| formula | symmetry | system | theory | remark | result |
|---|---|---|---|---|---|
| 2H-SSeW | - | shear strain of +3% between the [11̄00] and [112̄0] directions | r²SCAN+rVV10 | - | elastic strain energy 4.831 meV/atom; shearing stress (τ) 2.660 GPa |
| ordered W₀.₅Mo₀.₅Si₂ | C2/m, monoclinic | under uniaxial strain of -3% in the [001] direction | PET-MAD-S 1.6 (machine-learned potential) | - | elastic strain energy 12.54 meV/atom; uniaxial tensile stress (negative in compression) -10.57 GPa |
| SrBi2O6 | P-31m | +3% uniaxial strain along [0001], other dimensions held | PBEsol | - | elastic strain energy 2.975 meV/atom; uniaxial tensile stress (negative in compression) 2.277 GPa |
| LiNbO3-type LiO₃Ta | - | ε_biax = -2.4% in the (112̄0) plane | PET-OMAD-S+D3(BJ) (machine-learned potential) | - | elastic strain energy 11.49 meV/atom; mean biaxial stress (tension positive) -7.701 GPa |
| TiCo2Al2 | I4/mmm | +1% biaxial strain in the (001) plane | PET-OMat-S (machine-learned potential) | - | elastic strain energy 0.747 meV/atom; mean biaxial stress (tension positive) 0.904 GPa |
| C | - | sheet, uniaxial ΔL/L_0 = +4% along the in-plane direction orthogonal to a shortest lattice vector | LCBOP (force field) | - | elastic strain energy 38.22 meV/atom; σ_2D (uniaxial, tensile positive) 11.40 N/m |
| GeSi₂ | P3̄m1, trigonal | under uniaxial strain of +1.2% in the [11̄00] direction | rSCAN | - | elastic strain energy 1.521 meV/atom; uniaxial tensile stress (negative in compression) 1.950 GPa |
| ordered In₀.₂₅Al₀.₇₅As | Cm, monoclinic | under uniaxial strain of -2% in the [001] direction | SevenNet-l3i5+D3(BJ) (machine-learned potential) | - | elastic strain energy 2.270 meV/atom; uniaxial tensile stress (negative in compression) -1.485 GPa |
| CHfN₂Nb₂ | Imm2, orthorhombic | under uniaxial strain of +2.4% in the [010] direction | PET-MAD-S 1.6 (machine-learned potential) | - | elastic strain energy 9.766 meV/atom; uniaxial tensile stress (negative in compression) 11.14 GPa |
| AsFSr₂ | P4/mmm, tetragonal | (001) in-plane biaxial strain of -3%, no out-of-plane cell relaxation | PBEsol | doubtful | elastic strain energy 24.02 meV/atom |
| antifluorite Na₂Se | - | under uniaxial strain of -2% in the [001] direction | MACE-MPA-0 (machine-learned potential) | - | elastic strain energy 1.346 meV/atom; uniaxial tensile stress (negative in compression) -0.801 GPa |
| ordered W₀.₂Mo₀.₈ | Fmmm, orthorhombic | (001) in-plane biaxial strain of +2%, no out-of-plane cell relaxation | EAM (force field) | - | elastic strain energy 23.39 meV/atom; mean biaxial stress (tension positive) 11.35 GPa |